DFT results

| crystal | space group | functional | calculated minimum direct energy gap [eV] |
|---|---|---|---|
| ordered Hg0.125Zn0.875Te | #6 | r²SCAN | 1.272 |